pair of bare Cu(111) and, as its reference, amorphous HfO2 with 6.7 OH/nm², initial uptake of HfCl4 after the inhibitor 2,2,6,6-tetramethyl-3,5-heptanedione (enol) (100 Pa; a layer with a one-molecule gap in each cell wherever it stays), precursor at 10 Pa; transition-state theory on optB88-vdW//r2SCAN+rVV10 (no better than guessing on published processes) (remark: r2SCAN+rVV10 missed its lab check on sticking probabilities; first steps on ideal surfaces, not a film's selectivity; one patch of a glass that a learned potential made; the limits are for a further step that takes 1 s or no time; this approach missed its lab check on selectivity; uptake on Cu(111) is rough); minimum log10 ratio of the uptake rate on Cu(111) to that on HfO2 at 150 °C -4.0; minimum log10 ratio of the uptake rate on Cu(111) to that on HfO2 at 250 °C -6.3; upper limit of log10(R_Cu(111)/R_HfO2) for uptake at 150 °C 0.0; upper limit of log10(R_Cu(111)/R_HfO2) for uptake at 250 °C 0.0